Simulation summary

Crystal  Case  Theory  Remark  Result
4H-SiC (P63mc) with B on 2.08% of the C sites (1.0×10²¹ cm⁻³)  periodic array of neutral dopants, site beside 4 Si (quasi-cubic), at the undoped r2SCAN lattice, site symmetry 3m, no spin-orbit coupling  TASK on r2SCAN geometries  the same calculation in HSE06 missed its lab check; another form is close in energy, and other methods may prefer it  optical effective mass along c (undoped host with as many holes in rigid bands) 0.942 m_e; optical effective mass perpendicular to c (undoped host with as many holes in rigid bands) 1.07 m_e
the gas-phase dissociative ionization e⁻ + MoCl6 → MoCl5 + Cl⁺ + 2 e⁻  -  B2GP-PLYP-D3(BJ)//ωB97X-D3(BJ)  not checked against measurements  thermochemical threshold energy at 0 K 14.49 eV